First-principles data

formula; space group; system; method; remark; result
an isolated pair of neutral Y and Cd atoms; -; lowest electronic state found, relative to the separate atoms; scalar-relativistic PBE0; not checked against measurements; "E_int at R = 0.7 Å 937.1 eV; E_int at R = 0.8 Å 561.6 eV; E_int at R = 0.9 Å 340.9 eV; E_int at R = 1 Å 213.8 eV; E_int at R = 1.1 Å 138.6 eV; E_int at R = 1.2 Å 92.14 eV"
cubic AlRu; Pm-3m, no. 221; step (edge ∥ [010]) on the (100) surface (Al termination), unreconstructed, one layer high, from the vicinal (201) surface with terraces 6.0 Å wide, second lowest-energy edge termination in PBEsol at midway chemical potentials, whose least coordinated atom is Al with 8 neighbours, with 0.5 fewer Al atoms per period than the crystal and its terraces would have; RPBE on rescaled PBEsol geometries; the same calculation in r2SCAN+rVV10 missed its lab check; "E_step per period (μ halfway between the pure-element limits) 979 meV; step formation energy β per unit length (chemical potentials halfway between the elemental limits) 324.1 meV/Å; step formation energy per period in the Ru-rich limit (μ_Ru of pure Ru) 664 meV; step formation energy per period in the Al-rich limit (μ_Al of pure Al) 1294 meV"